Calculated properties

## pristine ruthenium (0001) substrate, surface Ru atom (bonded to H and 9 Ru; level with the adsorbate-free surface's top heavy atom; one of 2 alike) beside reacted SiH(NMe2)3 (split into C6H18N3Si (on Ru) and H (on Ru)), surface coverage 0.99 nm⁻²
r2SCAN+rVV10 results
remark: other products may be lower
bond length Ru-H: 1.98 Å
shortest bond length Ru-Ru: 2.55 Å
longest bond length Ru-Ru: 2.76 Å

## clean RuAl(110), surface Ru atom (bonded to H, 6 Al and 4 Ru, and to Si of the adsorbate; 0.1 Å above the adsorbate-free surface's top heavy atom) beside reacted SiH2I2 (split into SiH (on Ru), H (on Ru), I (on Ru) and I (on Al and Ru)), surface coverage 1.00 nm⁻²
r2SCAN+rVV10 results
remark: other products may be lower
bond length Ru-H: 1.75 Å
shortest bond length Ru-Al: 2.57 Å
longest bond length Ru-Al: 2.64 Å
shortest bond length Ru-Ru: 2.96 Å
longest bond length Ru-Ru: 3.05 Å
bond length Ru-Si (to the adsorbate): 2.23 Å